According to r2SCAN, orthorhombic zinc silicon nitride (Pna21, orthorhombic) has a formation energy per atom of -0.97 eV/atom.
According to r²SCAN+rVV10, monoclinic Ta2PtSe2S4 (C2/m, monoclinic) has a formation energy per atom of -0.92 eV/atom.
At the r2SCAN level, a randomly substituted solid solution of (Y0.896Lu0.104)2O3 (Ia-3, cubic) shows a formation energy per atom of -3.87 eV/atom.
According to r2SCAN, monoclinic CuPt2S4 (P2/m, monoclinic) has a formation energy per atom of -0.44 eV/atom.
According to r2SCAN, GaAlP2 (R3m) has a formation energy per atom of -0.63 eV/atom.
At the r2SCAN level, epsilon-Au3In shows a formation energy per atom of -0.14 eV/atom.
At the r2SCAN level, a randomly substituted solid solution of Pd0.746Cu0.254 (Fm-3m, cubic) shows a formation energy per atom of -0.05 eV/atom.
At the r2SCAN level, tetragonal Y3Ir2 (I4/mcm, tetragonal) shows a formation energy per atom of -0.82 eV/atom.